Calculated properties

| Crystal | Space group | Case | Theory | Remark | Result |
|---|---|---|---|---|---|
| CsAlSe2 | No. 40 | lead replacing aluminum, 1 in 8 | WC | - | total spin magnetic moment of the cell 0.998 Bohr magnetons; max. atomic spin moment ms 0.133 Bohr magnetons |
| Co4N | No. 221 | cadmium replacing cobalt (14-fold site), 3.12% Cd | HISS | - | total spin magnetic moment of the cell 55.15 Bohr magnetons; max. atomic spin moment ms 2.173 Bohr magnetons |
| monoclinic AlNbO4 | C2/m | Hf substituting for Al, 25% Hf | MS1 | - | total spin magnetic moment of the cell 1 Bohr magnetons; max. atomic spin moment ms 0.606 Bohr magnetons |
| hcp Ag | P63/mmc | Mn substituting for Ag, 1 in 36 | PBEsol | doubtful | total spin magnetic moment of the cell 4.514 Bohr magnetons |
| Ta2VO6 | P42/mnm | Ti substituting for V, 1 in 4 | r2SCAN | not the ground state | total spin magnetic moment of the cell 10.92 Bohr magnetons; max. atomic spin moment ms 2.218 Bohr magnetons |
| Cs2KIrF6 | Fm-3m | Pb substituting for Ir, 1 in 4 | r²SCAN+rVV10 | - | total spin magnetic moment of the cell 1 Bohr magnetons; max. atomic spin moment ms 0.330 Bohr magnetons |
| CaZrV2O8 | I-4m2 | Ti substituting for V (site 1 of 2), 1 in 6 | r²SCAN+rVV10 | - | total spin magnetic moment of the cell 1 Bohr magnetons; max. atomic spin moment ms 0.132 Bohr magnetons |
| Ba2NH | No. 160 | oxygen replacing nitrogen, 1 in 7 | HSE06 | doubtful | total spin magnetic moment of the cell 0.250 Bohr magnetons; max. atomic spin moment ms 0.004 Bohr magnetons |
| Cd9Al2Zn13O24 | P31m | middle pair | r²SCAN+rVV10 | doubtful: the moment doesn't fit the electron count, so bands are partly filled on this k-mesh | total spin magnetic moment of the cell 0.559 Bohr magnetons; max. atomic spin moment ms 0.023 Bohr magnetons |
| LiFeSiO4 | Pc | Zn substituting for Li, 1 in 4 | r2SCAN | - | total spin magnetic moment of the cell 19 Bohr magnetons; max. atomic spin moment ms 3.800 Bohr magnetons |
| vacancy-ordered double perovskite Rb2ZrCl6 | Fm-3m | neutral Rb vacancy, 36-atom cell | r2SCAN | doubtful | total spin magnetic moment of the cell 1 Bohr magnetons |
| CsNaC2 | No. 57 | neutral carbon vacancy (5-fold site), 32-atom cell | r2SCAN | doubtful: a label or description may not fit the structure that was computed | total spin magnetic moment of the cell 2 Bohr magnetons |
| BaSrTa2O7 | No. 71 | nitrogen replacing oxygen (site 4 of 5), 1 in 28 | r2SCAN | - | total spin magnetic moment of the cell 1 Bohr magnetons; max. atomic spin moment ms 0.650 Bohr magnetons |
| Mg2V2O7 | C2/c | Au substituting for Mg, 1 in 8 | r2SCAN | - | total spin magnetic moment of the cell 1 Bohr magnetons; max. atomic spin moment ms 0.472 Bohr magnetons |
| HfTaMn2 | P4/mmm | Sc substituting for Hf, 1 in 8 | r2SCAN | doubtful | total spin magnetic moment of the cell 5.162 Bohr magnetons |
| Mg3BN3 | P63/mmc | Mo substituting for Mg (4-fold site), 1 in 24 | r²SCAN+rVV10 | - | total spin magnetic moment of the cell 2 Bohr magnetons |
| orthorhombic BeSiN2 | No. 33 | cobalt replacing silicon, 1 in 8 | PBEsol | doubtful: the cell isn't fully relaxed | total spin magnetic moment of the cell 1 Bohr magnetons; max. atomic spin moment ms 0.649 Bohr magnetons |
| RbH4VO2F4 | No. 15 | neutral hydrogen vacancy (site 2 of 2), 24-atom cell | r2SCAN | - | total spin magnetic moment of the cell 3 Bohr magnetons; max. atomic spin moment ms 1.577 Bohr magnetons |
| Na2TlFeO4 | No. 10 | aluminum replacing thallium, 1 in 4 | r2SCAN | - | total spin magnetic moment of the cell 0.000 Bohr magnetons; max. atomic spin moment ms 4.046 Bohr magnetons |
| Cd3AsCl2Br | No. 6 | tellurium replacing chlorine (2-fold site), 1 in 8 | mBEEF | - | total spin magnetic moment of the cell 0.996 Bohr magnetons; max. atomic spin moment ms 0.495 Bohr magnetons |
| calcium titanate-type MgAl2O4 | - | arsenic replacing magnesium, 1 in 6 | PBEsol | - | total spin magnetic moment of the cell 1 Bohr magnetons; max. atomic spin moment ms 0.273 Bohr magnetons |
| Cs4RhO4 | No. 87 | nitrogen replacing oxygen, 1 in 16 | PBEsol | not the ground state | total spin magnetic moment of the cell 9 Bohr magnetons; max. atomic spin moment ms 1.362 Bohr magnetons |
| RuCo2Ni3Al6 | No. 25 | neutral nickel vacancy (next to 8 Al, 2 Co, 3 Ni and 1 Ru), 24-atom cell | HSE06 | doubtful | total spin magnetic moment of the cell 3.217 Bohr magnetons; max. atomic spin moment ms 1.202 Bohr magnetons |
| Hf2N2O | No. 139 | phosphorus replacing oxygen, 1 in 5 | r2SCAN | - | total spin magnetic moment of the cell 0.999 Bohr magnetons; max. atomic spin moment ms 0.348 Bohr magnetons |